Computed values

Crystal  System  Method  Remark  Gallium-71 quadrupolar coupling C_Q [MHz]
low-density non-crystalline InGaZnO$_{4}$ (mass density 5.53 g/cm³)  Ga atom (bonded to 5 O; 3.38 Å from the defect) at interstitial H (charge -1; as H on metal; nearest metals Zn at 1.8 Å, In at 1.9 Å, Ga at 2.6 Å, Zn at 2.7 Å and Ga at 3.4 Å)  LAK on r2SCAN geometries  such values missed their lab check; a learned potential made the glass; usually not the lowest form at this charge  -20.6